Simulation summary

r2SCAN predicts that Sc5Ru4Sn (P4/mmm) has a mean Bader charge (Sc) of 1.47 e, a mean Bader charge (Ru) of -1.58 e and a mean Bader charge (Sn) of -1.02 e.
HSE06 predicts that MnPbCsCl₆ (P1, #1) has a calculated band gap of 1.89 eV.
r2SCAN predicts that FeUGeN (P4/nmm, #129) has a sizes of spin moments (with spin-orbit coupling, U) of 1.02 μB, a sizes of spin moments (with spin-orbit coupling, Fe) of 2.73 μB and a net spin moment (with spin-orbit coupling) of 3.74 μB per formula unit.
HSE06 gives Cs2Sr(TeO3)2 (R-3m) a calculated band gap of 4.84 eV.
r2SCAN predicts that PuNi₂Cs₂S₄ (C2/m, #12) has a states at Fermi level with spin-orbit coupling of 0.49 per eV per atom.
r2SCAN predicts that GaIr₂LaP (P4/nmm, #129) has a reflectance (450 nm) of 42 %, a reflectance (550 nm) of 43 %, a reflectance (633 nm) of 47 % and a reflectance (650 nm) of 46 %.
r2SCAN+rVV10 predicts that Ba2AuZnN (P21/m) has an electrons per atom (filled shells, N 2p) of 4.7 and a band centre from the Fermi level (filled shells, N 2p) of -2.29 eV.
r2SCAN gives Cr₂Zr (Cmcm, #63) an elastic constant (C11) of 183 GPa, an elastic constant (C12) of 58.7 GPa, an elastic constant (C13) of 24.0 GPa, an elastic constant (C22) of 133 GPa, an elastic constant (C23) of 69.6 GPa and an elastic constant (C33) of 144 GPa.